Simulation summary

## CrRh$_3$Zn$_2$ (P4/mmm, #123)
r2SCAN results
energy of formation: -0.36 eV per atom

## VMo2 (Cmcm)
r2SCAN results
energy of formation: -0.12 eV per atom

## CoCr$_2$GeO$_6$ (R3, #146)
r2SCAN+U results
energy of formation: -2.02 eV per atom

## LiZrNiGa (F$\bar{4}$3m, #216)
r2SCAN results
energy of formation: -0.55 eV per atom